r2SCAN+rVV10 run on bare cubic TaN(100), distorted, surface Ta atom (bonded to H and 5 N; 0.5 Å below the adsorbate-free surface's top heavy atom) beside reacted AsH3 (split into AsH2 (on Ta) and H (on Ta)), coverage 0.65 per nm² (remark: the thin slab distorts; the surface is metastable, as it has a lower form; other products may be lower) finished: length of the Ta–H bond = 1.78 Å, shortest Ta–N bond length = 2.11 Å, longest Ta–N bond length = 2.36 Å
r2SCAN+rVV10 run on bare Ta(110) surface, surface Ta atom (bonded to H and 10 Ta, and to S of the adsorbate; 0.1 Å above the adsorbate-free surface's top heavy atom) beside reacted EtSH (split into C2H5S (on Ta) and H (on Ta)), adsorption density 0.81 nm⁻² (remark: other products may be lower) finished: length of the Ta–H bond = 2.00 Å, Ta-Ta bond length (min) = 2.82 Å, length of the longest tantalum–tantalum bond = 3.32 Å, surface–adsorbate Ta–S bond length = 2.73 Å